Simulation summary

Crystal & Symmetry & Case & Theory & Remark & Result & expt. \\
\hline
monoclinic InGaN$_2$ (010) & Cm & 6.7 Å thick film & DFT-PBEsol & - & electron affinity 4.65 eV & - \\
hexagonal PaPt$_3$ & P6$_3$/mmc & $\mathrm{Hf_{Pa}}$, 1 of 6 replaced & DFT (r2SCAN) & - & density of states within about 0.4 eV of the Fermi level 0.459 states/eV per atom & - \\
tetragonal CdZnTe$_2$ (110) & I$\bar{4}$2d & 11.1 Å thick film & DFT-PBEsol & - & surface energy 0.31 J/m² & - \\
orthorhombic Cu$_2$InGaO$_4$ & Pnnm & - & SevenNet-l3i5+D3(BJ) (machine-learned potential) & - & bulk modulus 150 GPa & - \\
HfNbC2 & P-6m2 & (11-20) surface, 8.0 Å film & DFT-PBEsol & - & surface energy 3.67 J/m² & - \\
rhombohedral GdYPt$_2$Bi$_2$ & R3m & $\mathrm{Zr_{Y}}$, 1 of 4 replaced & DFT-PBEsol & doubtful & net spin moment of the cell 27.7 μB; largest spin moment on one atom 6.786 μB & - \\
MgZn2Se3 & Imm2 & (010) surface, 18.3 Å film & TPSS & doubtful: it includes the strain energy of another functional's geometry & surface energy 0.30 J/m² & - \\
monoclinic Mg$_3$ZnGe$_4$O$_{12}$ & C2 & - & DFT-PBEsol & - & volume 11.0 Å³ per atom & - \\
WMoS2Te2 & P-6m2 & P substituting for Te, 1 in 8 & DFT-PBE & doubtful: it includes the strain energy of another functional's geometry & substitution energy 0.07 eV & - \\
Sn2GeSTe2 & P3m1 & Bi substituting for Ge, 1 in 4 & DFT-PBE & - & substitution energy 0.31 eV & - \\
monoclinic Ti$_2$SiGe & P2/m & - & DFT (r2SCAN) & - & density of states within about 0.2 eV of the Fermi level 0.505 states/eV per atom; mean Fermi velocity 3.618 10⁵ m/s & - \\
Zn2SeS & Pmn21 & - & DFT-PBEsol & - & formation energy -0.74 eV per atom & - \\
Sc6TiAlN8 & Fm-3m & - & DFT-PBEsol & - & density of states within about 0.4 eV of the Fermi level 0.129 states/eV per atom; energy of mixing from Sc3AlN4 and Sc3TiN4 in the Pm-3m structure 11.27 meV/atom & - \\
trigonal Mn$_3$Co$_3$SO$_5$ & P31m & - & DFT-PBEsol & not the ground state & density of states within about 0.4 eV of the Fermi level 0.709 states/eV per atom; spin polarisation near the Fermi level 7.58 %; largest spin moment on one atom 3.681 μB & - \\
trigonal ZrTe$_2$ & P$\bar{3}$m1 & - & DFT (LDA) & - & density of states within about 0.2 eV of the Fermi level 0.346 states/eV per atom; mean Fermi velocity 5.434 10⁵ m/s & - \\
Rh (001) & - & 11.5 Å thick film & DFT-PBE & - & work function 5.08 eV & Rh (Fm-3m): work function 4.98 eV (thermionic) \\
trigonal ScRuB & P31m & neutral $\mathrm{V_{Sc}}$, 27-atom host supercell & DFT-PBEsol & - & density of states within about 0.4 eV of the Fermi level 0.617 states/eV per atom & - \\
ZrPtS2Se2 & Pm & - & r2SCAN+rVV10 & doubtful & mean electron effective mass 0.54 electron masses & - \\
Ta4SeS & P4mm & sheet, 1 layer & DFT (LDA) & - & density of states within about 0.2 eV of the Fermi level 0.635 states/eV per atom & - \\
orthorhombic GaAl$_4$P$_3$As$_2$ (100) & Imm2 & 5.9 Å thick film & DFT-PBE & - & ionization potential 5.46 eV & - \\
AlNbO4 & Pbcn & (010) surface, 11.3 Å film & r2SCAN+D3(BJ) & - & theoretical smallest direct gap 3.220 eV & - \\
monoclinic NbS$_2$Cl$_2$ & C2/m & neutral $\mathrm{Li_{i}}$, supercell size: 30 atoms, reference: pure elements & PBE+D3(BJ) & - & formation energy -1.04 eV & - \\
monoclinic GeSi$_3$O$_8$ & P2/m & $\mathrm{Bi_{Si}}$ (site 2 of 2), 1 of 12 replaced & PBEsol+D3(BJ) & doubtful: it includes the strain energy of another functional's geometry & substitution energy 8.91 eV & - \\
FeSi-type RhSn (001) & - & 7.7 Å thick film & DFT-PBE & - & density of states within about 0.2 eV of the Fermi level 0.619 states/eV per atom & - \\